crystal; system; method; remark; result
OH adlayer on Al-terminated Ni2Al3(10-11); slab cell with a surface area of 1.21 nm²; r²SCAN+rVV10//rev-vdW-DF2; "not checked against measurements; the surface itself rearranges; at best metastable in rev-vdW-DF2"; "average formation energy per adsorbate at a coverage of 14.1 nm⁻², relative to gas-phase H2O and H2 -1.67 eV; average formation energy per adsorbate at a coverage of 14.9 nm⁻², relative to gas-phase H2O and H2 -1.63 eV; average formation energy per adsorbate at a coverage of 16.5 nm⁻², relative to gas-phase H2O and H2 -1.54 eV; average formation energy per adsorbate at a coverage of 17.4 nm⁻², relative to gas-phase H2O and H2 -1.46 eV"
O-covered RuAl(110) surface with Al/Ru termination (atomic O adlayer); slab cell with a surface area of 1.01 nm²; optB88-vdW//rev-vdW-DF2; "not checked against measurements; the surface itself rearranges; at best metastable in rev-vdW-DF2; may be far too high, as forms that rebuild the surface were set aside"; mean reaction energy per adsorbate for forming the adlayer from O2(g), at 15.8 nm⁻² -3.08 eV
an adlayer of N(CH3)2 on Al/Cu-terminated η2-CuAl(001) (axes b < c < a); 1.23 nm² cell; r²SCAN+rVV10//rev-vdW-DF2; not checked against measurements; "average formation energy per adsorbate at a coverage of 0.8 nm⁻², relative to gas-phase CH4, NH3 and H2 0.99 eV; average formation energy per adsorbate at a coverage of 1.6 nm⁻², relative to gas-phase CH4, NH3 and H2 1.00 eV; average formation energy per adsorbate at a coverage of 5.7 nm⁻², relative to gas-phase CH4, NH3 and H2 1.62 eV"
C2H5 adlayer on Al-terminated NiAl(100); slab cell with a surface area of 1.0 nm²; RPBE//rev-vdW-DF2; "not checked against measurements; a forced packing, past saturation"; "average formation energy per adsorbate at a coverage of 10.0 nm⁻², relative to gas-phase CH4 and H2 2.48 eV; average formation energy per adsorbate at a coverage of 12.1 nm⁻², relative to gas-phase CH4 and H2 3.52 eV"